Ag2HgI4 (I-4), +1.2% biaxial strain in the (001) plane
functional: DFT-PBEsol
remark: doubtful
mean high-frequency relative permittivity: 6.018
n<sub>avg</sub> (long-wavelength limit, mean over directions): 2.453